First-principles data

reaction HCOOH* → HCO* + OH* on Ru(0001) precovered with 1.3 dmpd per nm², 1.59 nm² cell, dmpd: 2,4-dimethylpentadienyl by harmonic transition-state theory on rev-vdW-DF2 (remark: this method missed its lab check on clean surfaces' barriers) -> log10 of the forward rate coefficient in s⁻¹ at 200 °C 10.1, log10 of the forward rate coefficient in s⁻¹ at 300 °C 10.5, log10 of the forward rate coefficient in s⁻¹ at 400 °C 10.8
surface reaction HCOOH_ads → HCOO_ads + H_ads on Rh(111) with 3.0 × 10¹⁴ cm⁻² of preadsorbed PF3, 1.01 nm² cell by harmonic transition-state theory on RPBE//rev-vdW-DF2 -> log10 of the forward rate coefficient in s⁻¹ at 200 °C 8.9, log10 of the forward rate coefficient in s⁻¹ at 300 °C 9.7, log10 of the forward rate coefficient in s⁻¹ at 400 °C 10.2, base-10 logarithm of the per-site reverse rate constant in s⁻¹ at 300 °C and unit coverages 6.2